Simulation summary

According to HISS, an O vacancy with added 2 H near the interface of Al2O3 on Ge(001) (0.4 Å into the amorphous Al2O3 from interface 1, the upper (001) face of Ge against Al2O3) (remark: one site in one model; the passivant doesn't stay bonded at the defect; not checked against measurements) has a −ΔE for the capture of 2 free H atoms, with q = 0 before and after capture of 5.74 eV, a binding energy relative to 2 atomic H (positive if bound), Fermi level at the center of the Ge bandgap of 5.74 eV and an energy gained on binding 2 isolated hydrogen atoms, Fermi level at the CBM of Ge of 5.74 eV.